Simulation summary

| compound | symmetry | system | functional | ionization energy [eV] |
|---|---|---|---|---|
| (11-1) ZnCu₂SiTe₃S surface | Cm, monoclinic | terminated by a half layer of Zn over Te, from the bulk band edges | HSE06 | 4.71 |
| (01-1) VAlO₄ surface | P-1, triclinic | terminated by O over 2 O, from the bulk band edges | HSE06 | 8.52 |
| (001) VOF₃ surface | P2₁/c, monoclinic | terminated by F over O, from the bulk band edges | r2SCAN+rVV10 | 10.18 |
| (10-11) SnLa₃O₆ surface | R-3, rhombohedral | terminated by O over La, from the bulk band edges | r2SCAN | 3.51 |